DFT results

NbWRu2Co4 (P4mm); PBEsol; average DOS within approximately ±0.4 eV of the Fermi level 0.932 states/eV per atom
tetragonal Sr<sub>2</sub>Cu<sub>3</sub>Ga<sub>4</sub>Ge (P-4m2), In atom occupying a Ge lattice site, substituted fraction x = 1/4; r²SCAN+rVV10; substitution energy 0.0 eV
rhombohedral LaBiFe<sub>2</sub>O<sub>6</sub> (R32); PBEsol+DMFT; maximum long-time d-shell magnetic moment in the paramagnetic phase 4.652 Bohr magnetons; maximum instantaneous local moment of a d shell 4.684 Bohr magnetons
SrMg5In6 (Cmmm), (010) surface, 21.2 Å film; vdW-DF3-opt2 (remark: doubtful: it includes the strain energy of another functional's geometry); surface energy per unit area 0.7 J m⁻²